Simulation summary

NiCu5Ga2 in P4/mmm, no. 123 was studied in DFT-r2SCAN, where its bandwidth of hyperbolic dispersion equals 0.00 eV and its average interband dielectric loss factor ε″ over the 800–2500 nm band equals 16.
Within DFT-r2SCAN, MoPt3Zn2 in P4/mmm, no. 123 is found to have a bandwidth of hyperbolic dispersion of 0.00 eV and an average interband dielectric loss factor ε″ over the 800–2500 nm band of 36.
Y8GeP3Te4 in R-3m, no. 166 was studied in r2SCAN+rVV10, where its bandwidth of hyperbolic dispersion equals 0.33 eV and its average interband dielectric loss factor ε″ over the 800–2500 nm band equals 1.5.
Ir2PdAl3 in P4/mmm, no. 123 was studied in DFT-r2SCAN, where its bandwidth of hyperbolic dispersion equals 0.00 eV and its average interband dielectric loss factor ε″ over the 800–2500 nm band equals 26.
Within DFT-r2SCAN, MgNi4B in P6/mmm, no. 191 is found to have a bandwidth of hyperbolic dispersion of 0.00 eV and an average interband dielectric loss factor ε″ over the 800–2500 nm band of 43.
Within DFT-r2SCAN, Sc5Ir6Ga in Immm, no. 71 is found to have a bandwidth of hyperbolic dispersion of 0.00 eV and an average interband dielectric loss factor ε″ over the 800–2500 nm band of 68.
Within DFT-r2SCAN, Sr3Cu2Zn9 in Immm, no. 71 is found to have a bandwidth of hyperbolic dispersion of 0.00 eV and an average interband dielectric loss factor ε″ over the 800–2500 nm band of 30.
Within DFT-r2SCAN, Fe2PtGa in P4/mmm, no. 123 is found to have a bandwidth of hyperbolic dispersion of 0.00 eV and an average interband dielectric loss factor ε″ over the 800–2500 nm band of 39.
Within r2SCAN+rVV10, Ag2AsSe2S in Cmc21 is found to have a bandwidth of hyperbolic dispersion of 0.38 eV and an average interband dielectric loss factor ε″ over the 800–2500 nm band of 6.3.
Within DFT-r2SCAN, Sr4Pd2Ag5 in P2/m, no. 10 is found to have a bandwidth of hyperbolic dispersion of 0.00 eV and an average interband dielectric loss factor ε″ over the 800–2500 nm band of 18.
Li2RhGe2 in R-3m was studied in DFT-r2SCAN, where its bandwidth of hyperbolic dispersion equals 0.00 eV and its average interband dielectric loss factor ε″ over the 800–2500 nm band equals 12.
Within DFT-r2SCAN, In8SnBi2 in Immm, no. 71 is found to have a bandwidth of hyperbolic dispersion of 0.00 eV and an average interband dielectric loss factor ε″ over the 800–2500 nm band of 90.